{"compound": "tetragonal TiSrO3", "system": "Zn_Ti, charge -1, spin 1/2, about C1 symmetry, nucleus: Sr with 12 O at 2.51 to 2.97 Å, 2.51 Å from the atom with the most spin", "method": "HSE06", "remark": "this charge is never the stable one; some of the distortion may be the host's own; the isotropic part lacks core polarization", "⁸⁷Sr Fermi contact constant a [MHz]": 4.83, "⁸⁷Sr anisotropic hyperfine coupling b (A∥ = a + 2b) [MHz]": -0.35}